At the AM05 level, Sc$_2$AuAg$_3$ (space group P4mm) shows a density of states within about 0.2 eV of the Fermi level of 0.402 states/eV per atom.
At the r2SCAN meta-GGA level, Mo$_2$RhCu (space group Pmmm) shows a density of states within about 0.2 eV of the Fermi level of 0.627 states/eV per atom, a mean Fermi velocity of 4.787 10⁵ m/s, a Drude plasma energy (mean over directions) of 6.355 eV and a resistivity times mean free path, ρλ (mean over directions) of 7.768 10⁻¹⁶ Ω m².